Calculated properties

| compound | space group | case | functional | remark | result |
|---|---|---|---|---|---|
| Zr₅NbCN₅ | P4/mmm | V(N)× (next to 1 Nb and 5 Zr), 48-atom supercell | r²SCAN | - | average DOS within approximately ±0.4 eV of the Fermi level 0.300 states/eV per atom |
| K₂NaInI₄ | P2/m | Br(I) (next to 1 In, 3 K and 2 Na), Br doping level: 6.25% | r²SCAN0+SOC | - | theoretical largest energy gap near the Fermi level 4.256 eV; theoretical gap between the highest occupied and lowest unoccupied levels 4.256 eV |
| Y₂HfGa₂ | P4/mbm | - | r²SCAN+SOC | doubtful: it includes the strain energy of another functional's geometry | formation enthalpy -0.54 eV per atom |
| TlSe-type InGaTe2 | I4/mcm | Pt substituting for Ga, 1 in 8 | LAK | - | theoretical gap between the highest occupied and lowest unoccupied levels 0.000 eV |
| GaTaO4 | Pbcn | - | r²SCAN | - | formation enthalpy -2.67 eV per atom |
| YTi₆Sn₄ | R3̄m | - | HSE03 | - | theoretical band-gap energy 0.00 eV |
| SrSc₂In₃ | P4/mmm | Sc(In)× (13-fold site), pure-element reservoirs, 24-atom supercell | HSE06 | doubtful: it includes the strain energy of another functional's geometry | E_f 1.42 eV |
| MgZrRhIn | F4̄3m | Mg(Zr)×, 32-atom supercell | r²SCAN | doubtful: the moment doesn't fit the electron count, so bands are partly filled on this k-mesh | total magnetic moment per cell 1.704 μ_B; largest local spin magnetic moment μ_spin 0.104 μ_B |
| IrRh₄ | - | (110) film, thickness ≈ 8 Å, indexed as {210} in the underlying cubic cell, Pt substituted for the outermost Rh | LDA | - | average DOS within approximately ±0.2 eV of the Fermi level 1.316 states/eV per atom |
| La₂Ni₃Pd₂Au₂ | Fmm2 | - | r²SCAN | - | mean bond length at the Au site for 11-fold coordination 2.924 angstrom |
| Pd₂Au₈Ag | C2/m | (100)-oriented surface, t_film = 14.0 Å | r²SCAN | - | mean distance to the closest neighbouring atom 2.791 angstrom; film thickness (nucleus to nucleus) 12.97 angstrom; minimum atomic pair distance r_min 2.668 angstrom |
| ZnAt₂ | I4̄2d | At(Zn)×, 30-atom supercell | revPBE0 | doubtful | theoretical largest energy gap near the Fermi level 2.008 eV |